Compound, Space group, System, Method, Remark, Result
ordered MoSe0.5Te1.5, "P3m1, no. 156", "+2.4% biaxial strain in (0001), no Poisson relaxation", HSE06@PBE, -, calculated electronic band gap 0.8 eV
γ-HMnO2, "P21/c, no. 14", at 16 GPa, PBE+U, -, electron effective mass m* 1.46 m₀
AlAsBiP, "Pmm2, no. 25", at 1 GPa, PBEsol, -, ⟨v_F⟩ 5.587 10⁵ m/s
ordered Si1.5Ge0.5C, "Pmm2, no. 25", +0.8% (010) biaxial strain, PBEsol, "doubtful: the k-mesh, or the interpolation on it, may be too coarse", longest Ge–X distance (X = first-shell neighbor) 2.401 Å; out-of-plane strain ε_⊥ for the (010) orientation -0.511 %
In6Ga6TeS2Se9, P31m, +3.6% biaxial strain in the (0001) plane, PBE+D3(BJ), -, lattice parameter a 6.966 Å; length of lattice vector c 16.16 Å; ρ 4.915 g/cm^3; mean distance to the closest neighbouring atom 2.585 Å; minimum first-shell distance around In 2.545 Å; longest In–X distance (X = first-shell neighbor) 2.825 Å
Co11Pd3 intermetallic, "P3m1, no. 156", -, PBEsol, -, calculated electronic band gap 0.0 eV
HfTiVN3 (hafnium titanium vanadium nitride), "P3m1, no. 156", -1.6% (10-10) biaxial strain, r2SCAN, -, volume 10 Å3/atom
ordered Mg0.5Zn0.5O, "R-3m, no. 166", -, PBEsol, -, static dielectric constant κ 16
Ge5Si, "I-4m2, no. 119", at 1.5 GPa, LDA, -, lowest zone-center optical phonon frequency (negative if imaginary) 76.27 cm⁻¹
Sr2RuSnO6 (strontium ruthenium tin oxide), "I4/m, no. 87", -, PBE, -, density of states within about 0.2 eV of the Fermi energy 0.483 states/eV per atom; spin polarization ratio near the Fermi energy -99.82 %; largest local spin magnetic moment μ_spin 1.346 Bohr magnetons
CaMnNiO4 (calcium manganese nickel oxide), "Pmmn, no. 59", -, PBE+U, -, total magnetic moment per atom 0.0 μB/atom
CaCl2-type Br2Ca, -, -, r2SCAN, -, lowest zone-center optical phonon frequency (negative if imaginary) 34.67 cm⁻¹
CuSnO2, -, sheet, PBE, -, calculated electronic band gap 0.0 eV
In2GaAlSb4 (indium gallium aluminum antimonide), "R3m, no. 160", -, rSCAN, -, calculated electronic band gap 0.0 eV
ordered AlP0.5Sb0.5, "R3m, no. 160", -1.5% (10-10) biaxial strain, PET-OMAD-S (machine-learned potential), without LO-TO splitting, highest Γ-point phonon frequency 423 cm⁻¹
C2FeMnO6, "R-3, no. 148", -, PET-OMat-S (machine-learned potential), -, compression modulus 101 GPa